Simulation summary

gallium zinc oxide (amorphous, 2 Ga per 1 Zn), Ga atom (with a share of the trapped electrons; neighbours O at 1.88, 1.98 and 2.03 Å; nearest metal Ga at 2.43 Å; 1.42 Å from the defect) at an O vacancy (charge 0; the missing O was bonded to 2 Ga and 1 Zn; nearest metals Ga at 1.4 Å, Ga at 1.7 Å, Zn at 2.3 Å, Ga at 3.1 Å and Ga at 3.1 Å) by r²SCAN (remark: a learned potential made the glass) => change in s-orbital occupation in the atomic sphere relative to the same atom in the defect-free structure 0.13
amorphous phase of In-Ga-Zn-O with 1:4:1 cation stoichiometry, Ga atom (with a share of the trapped electrons; neighbours O at 1.90, 1.95 and 1.97 Å; nearest metal Ga at 2.46 Å; 1.67 Å from the defect) at an O vacancy (charge 0; the missing O was bonded to 3 Ga; nearest metals Ga at 1.4 Å, Ga at 1.7 Å, Ga at 2.0 Å, Ga at 3.3 Å and Ga at 3.7 Å) by r²SCAN (remark: a learned potential made the glass; includes a lasting rearrangement of the glass) => change in s-orbital occupation in the atomic sphere relative to the same atom in the defect-free structure 0.11
amorphous phase of In-Ga-Zn-O with 2:1:1 cation stoichiometry, In atom (with a share of the trapped electrons; neighbours O at 2.12, 2.14, 2.16 and 2.45 Å; nearest metal Zn at 2.75 Å; 3.15 Å from the defect) at interstitial H (charge -1; as a hydroxyl; nearest metals Zn at 2.4 Å, Zn at 2.4 Å, Ga at 2.8 Å, In at 2.9 Å and Ga at 3.0 Å) by r²SCAN (remark: a learned potential made the glass; it may ionize in a larger cell; metals trap two of the electrons, and in HSE06 such forms are almost never as stable as charge +1) => change in s-orbital occupation in the atomic sphere relative to the same atom in the defect-free structure 0.11
amorphous phase of In-Ga-Zn-O with 3:2:1 cation stoichiometry, In atom (with a share of the trapped electrons; neighbours O at 2.04, 2.08, 2.18 and 2.24 Å; H at 2.27 Å; nearest metal In at 2.97 Å; 2.27 Å from the defect) at an O vacancy holding one H (charge -1; as H on metal; the missing O was bonded to 1 In, 2 Ga and 1 Zn; nearest metals Ga at 1.8 Å, Ga at 2.2 Å, In at 2.5 Å, Ga at 3.0 Å and Zn at 3.2 Å) by r²SCAN (remark: a learned potential made the glass; it may ionize in a larger cell; metals trap two of the electrons, and in HSE06 such forms are almost never as stable as charge +1; includes a lasting rearrangement of the glass) => change in s-orbital occupation in the atomic sphere relative to the same atom in the defect-free structure 0.07
In2O3 in the amorphous phase, In atom (with a share of the trapped electrons; neighbours O at 2.12, 2.14, 2.22 and 2.25 Å; nearest metal In at 3.16 Å; 2.46 Å from the defect) at interstitial H (charge -1; as a hydroxyl; nearest metals In at 2.5 Å, In at 2.7 Å, In at 2.8 Å, In at 2.9 Å and In at 2.9 Å) by r²SCAN (remark: a learned potential made the glass; it may ionize in a larger cell; metals trap two of the electrons, and in HSE06 such forms are almost never as stable as charge +1; includes a lasting rearrangement of the glass) => change in s-orbital occupation in the atomic sphere relative to the same atom in the defect-free structure 0.07
amorphous phase of In-Ga-Zn-O with 1:1:2 cation stoichiometry, Ga atom (with a share of the trapped electrons; neighbours O at 1.84, 1.89 and 1.93 Å; nearest metal Ga at 2.44 Å; 1.74 Å from the defect) at an O vacancy holding one H (charge -1; as H on metal; the missing O was bonded to 2 Ga and 1 Zn; nearest metals Ga at 1.5 Å, Ga at 1.7 Å, Zn at 2.1 Å, Zn at 3.2 Å and Zn at 3.4 Å) by r²SCAN (remark: a learned potential made the glass; metals trap two of the electrons, and in HSE06 such forms are almost never as stable as charge +1) => change in s-orbital occupation in the atomic sphere relative to the same atom in the defect-free structure 0.07
indium gallium oxide (amorphous, 1 In per 2 Ga), In atom (with a share of the trapped electrons; neighbours O at 2.13, 2.16, 2.16 and 2.17 Å; nearest metal In at 3.06 Å; 2.77 Å from the defect) at interstitial H (charge -1; as a hydroxyl; nearest metals Ga at 2.4 Å, In at 2.8 Å, Ga at 2.9 Å, Ga at 3.1 Å and Ga at 3.4 Å) by r²SCAN (remark: a learned potential made the glass; metals trap two of the electrons, and in HSE06 such forms are almost never as stable as charge +1) => change in s-orbital occupation in the atomic sphere relative to the same atom in the defect-free structure 0.06
amorphous In-Zn oxide (In:Zn = 1:1), In atom (with a share of the trapped electrons; neighbours O at 2.13, 2.14, 2.19 and 2.33 Å; nearest metal In at 2.92 Å; 2.01 Å from the defect) at an O vacancy (charge 0; the missing O was bonded to 4 In; nearest metals In at 1.4 Å, In at 2.0 Å, In at 2.4 Å, In at 2.5 Å and Zn at 3.3 Å) by r²SCAN (remark: a learned potential made the glass) => change in s-orbital occupation in the atomic sphere relative to the same atom in the defect-free structure 0.07